Calculated properties

HSE06 gives Br at the F position (site 1 of 2) in francium potassium cadmium fluoride Fr2KCdF6 in #87 (1 in 18) (remark: doubtful: it includes the strain energy of another functional's geometry) a ΔE_sub of 1.92 eV.